caesium dichlorobromide in R$\bar{3}$m | PET-MAD-S 1.6 (machine-learned potential) (remark: without LO-TO splitting) | maximum zone-center phonon frequency (no LO-TO splitting) 262 cm⁻¹
3R-tantalum(IV) selenide | rVV10 | lowest q = 0 optical phonon frequency ν$_{opt}$ (minus sign if imaginary) 128.7 cm⁻¹
LaAg2Al2 in I4/mmm, -1.5% biaxial strain in the (110) plane | LDA | mean atomic volume 20.1 Å³ per atom
MoTa$_5$CN$_5$ in P3m1 | r2SCAN | mean atomic volume 10.8 Å³ per atom
Sn$_2$Ag$_2$Ca in Fmmm | HSE06 | electronic DOS in a window of about ±0.4 eV centered on the Fermi energy 0.319 states/eV per atom
CuRh in Amm2 | SevenNet-l3i5 (machine-learned potential) | E$_{form}$ 0.06 eV/atom
Li$_2$K$_2$SeTe in P4mm, -1.2% uniaxial strain along [110] | LDA (remark: without LO-TO splitting) | maximum zone-center phonon frequency (no LO-TO splitting) 365 cm⁻¹
Bi$_3$Sr$_2$ in Immm | HSE06 | electronic DOS in a window of about ±0.2 eV centered on the Fermi energy 0.371 states/eV per atom
Bi$_4$Se$_4$I$_3$Cl in Cm | r2SCAN+D3(BJ) | CBM effective mass 0.45 m₀
Ta$_4$N$_3$ in I4/mmm, +0.8% uniaxial strain along [001] | PBEsol | lowest q = 0 optical phonon frequency ν$_{opt}$ (minus sign if imaginary) 55.82 cm⁻¹
Pd$_3$Na$_2$O$_4$ in Immm, +1% uniaxial strain along [001] | PBEsol | lowest q = 0 optical phonon frequency ν$_{opt}$ (minus sign if imaginary) 74.68 cm⁻¹
ErPdCu4 in F-43m | WC | electronic DOS in a window of about ±0.2 eV centered on the Fermi energy 3.132 states/eV per atom | spin polarization near the Fermi level -88.43 % | highest spin moment of any atom 2.553 μ_B
GaCu$_2$Ti in F$\bar{4}$3m | WC | calculated E$_g$ 0.00 eV
Pd2B in Pnnm | PBEsol | electronic DOS in a window of about ±0.2 eV centered on the Fermi energy 0.268 states/eV per atom
PdNiMg$_2$ in Fm$\bar{3}$m, on the lattice of Mg2NiCu | LDA (VWN) | net spin moment 0.00 μ_B/atom
double perovskite strontium aluminum tantalate in Fm$\bar{3}$m | PBEsol | lowest q = 0 optical phonon frequency ν$_{opt}$ (minus sign if imaginary) -44.84 cm⁻¹